Simulation summary

KCuHf(CN2)3 [P63, no. 173] | r²SCANh | net magnetic moment μ: 0.00 μB per atom
SrLaCoO4 [I4mm, no. 107] | r²SCAN | net magnetic moment μ: 0.29 μB per atom
Pd(BF4)F3 [P2/c, no. 13] | r²SCAN | net magnetic moment μ: 0.00 μB per atom
LaOsBr [P-3m1, no. 164] | GGA-PBE | net magnetic moment μ: 0.00 μB per atom
NbMoO4 [P21, no. 4] | r²SCAN (remark: the magnetic order is undecided) | net magnetic moment μ: 0.00 μB per atom
AgS [C2/m, no. 12] | r²SCAN+D4 | net magnetic moment μ: 0.00 μB per atom
RaCa2Cl6 [P-31m, no. 162] | r²SCAN+rVV10 | net magnetic moment μ: 0.00 μB per atom
K5As2O4(N3)3 [P1, no. 1] | r²SCAN+rVV10 | net magnetic moment μ: 0.00 μB per atom
simple cubic arsenic | r²SCAN | net magnetic moment μ: 0.00 μB per atom
K4Zr3Sn2S10 [C2, no. 5] | r²SCAN+rVV10 | net magnetic moment μ: 0.00 μB per atom
KAuCO3 [Pmma, no. 51] | HSE06+D3 | net magnetic moment μ: 0.00 μB per atom
H2SiO2 [Im-3, no. 204] | r²SCAN | net magnetic moment μ: 0.00 μB per atom
Cr3VO6 [R3, no. 146] | GGA-PBE | net magnetic moment μ: 0.10 μB per atom
Sr2BeCrN4 [Cmc21] | r²SCAN | net magnetic moment μ: 0.00 μB per atom
CaIn2Sb2 [P63/mmc] | r²SCAN+rVV10 | net magnetic moment μ: 0.00 μB per atom
zirconium(III) chloride [P21/m, no. 11] | r²SCAN+D4 | net magnetic moment μ: 0.00 μB per atom
silver tantalate [Cmcm, no. 63] | r²SCAN+rVV10 | net magnetic moment μ: 0.00 μB per atom
TlVI4 [I41/a, no. 88] | r²SCAN+U+rVV10 (remark: the magnetic order is undecided) | net magnetic moment μ: 0.00 μB per atom
SiB2O5 [Cc, no. 9] | GGA-PBE | net magnetic moment μ: 0.00 μB per atom
beryllium polyphosphate [I-42d, no. 122] | r²SCAN | net magnetic moment μ: 0.00 μB per atom
Ba3Al5 [P63/mmc, no. 194] | r²SCAN | net magnetic moment μ: 0.00 μB per atom
Mg2Pt [I4/mcm, no. 140] | GGA-PBE | net magnetic moment μ: 0.00 μB per atom
URhGa5 [P4/mmm, no. 123] | r²SCAN | net magnetic moment μ: 0.00 μB per atom
SrB [Cmcm, no. 63] | r²SCAN | net magnetic moment μ: 0.00 μB per atom
KNaSO4 [I-4] | r²SCAN | net magnetic moment μ: 0.00 μB per atom
TmPdZn [Pnma] | r²SCAN (remark: 4f moments left out) | net magnetic moment μ: 0.00 μB per atom
CrRuAs [P-62m, no. 189] | r²SCAN | net magnetic moment μ: 0.00 μB per atom
Ni6Fe3Si3O16 [Pmm2, no. 25] | r²SCAN (remark: the magnetic order is undecided) | net magnetic moment μ: 0.21 μB per atom
Mn3CuC [Pm-3m, no. 221] | GGA-PBE | net magnetic moment μ: 1.60 μB per atom
hulsite (Fe3O2(BO3)) | r²SCAN+U (remark: the magnetic order is undecided) | net magnetic moment μ: 0.00 μB per atom
lutetium scandium oxide [Pnma, no. 62] | HSE06 | net magnetic moment μ: 0.00 μB per atom
calcium metaborate [I-4, no. 82] | GGA-PBE | net magnetic moment μ: 0.00 μB per atom